Calculated properties

- SnInSr2 [Fm-3m]: mBEEF (remark: doubtful: it includes the strain energy of another functional's geometry) energy of formation -0.55 eV/atom
- Hf3VN4 [Pm-3m]: RPA@PBEsol (remark: not the ground state; doubtful: it includes the strain energy of another functional's geometry) energy of formation -1.55 eV/atom
- Ni4W3NbGe4 [Pm]: r2SCAN-L (remark: doubtful: it includes the strain energy of another functional's geometry) energy of formation -0.11 eV/atom
- MgCa4Te3S2 [Imm2]: r2SCAN energy of formation -1.88 eV/atom
- Sn4AgNi2 [R-3m]: r2SCAN+rVV10 energy of formation -0.14 eV/atom
- La4O [Pm-3m]: r2SCAN+rVV10 (remark: doubtful: it includes the strain energy of another functional's geometry) energy of formation -1.26 eV/atom
- cubic Laves phase Ir2Yb: SCAN energy of formation -0.81 eV/atom
- ZrGe2 [P6_222]: optB86b-vdW (remark: doubtful: it includes the strain energy of another functional's geometry) energy of formation -0.57 eV/atom
- RhAg2I6 [R-3]: rVV10 energy of formation -0.55 eV/atom
- Hf2AlGa5 [Cmmm]: BEEF-vdW energy of formation -0.33 eV/atom
- ZrS2Br2 [C2/m]: r2SCAN+D3(BJ) energy of formation -1.54 eV/atom
- HfAg2Cl6 [P-31m]: optB88-vdW (remark: doubtful: it includes the strain energy of another functional's geometry) energy of formation -1.46 eV/atom
- IrV2C [R3m]: r2SCAN+D3(BJ)-ATM+SOC (remark: doubtful: it includes the strain energy of another functional's geometry) energy of formation -0.63 eV/atom
- Cu4RhTa [F-43m]: r2SCAN+rVV10 energy of formation -0.16 eV/atom
- cubic spinel In2CdO4: PBEsol+D3 (remark: doubtful: it includes the strain energy of another functional's geometry) energy of formation -1.58 eV/atom
- NbZrTe4 [C2/m]: rVV10 energy of formation -0.58 eV/atom
- Ba3Fe2O8 [R-3m]: PBEsol energy of formation -2.07 eV/atom
- PdNi2B [Cmcm]: MACE-MPA-0 (machine-learned potential) energy of formation -0.24 eV/atom
- GaHf6Sb2 [P-62m]: r2SCAN energy of formation -0.57 eV/atom
- Pd2CoFeAsP [I2_12_12_1]: HSE06 energy of formation -0.21 eV/atom
- ordered Sc0.625In0.375N [P4mm]: LDA energy of formation -1.47 eV/atom
- AuCu7 [P-6m2]: BEEF-vdW (remark: doubtful: it includes the strain energy of another functional's geometry) energy of formation 0.03 eV/atom
- SrWO4 [P2/c]: LDA (remark: doubtful: it includes the strain energy of another functional's geometry) energy of formation -2.94 eV/atom; vs lab value: SrWO4 (tetragonal, I41/a): formation enthalpy = -1639.7 kJ/mol (298 K)
- Zn6TaTi2 [P6/mmm]: HSE06 (remark: doubtful: it includes the strain energy of another functional's geometry) energy of formation -0.09 eV/atom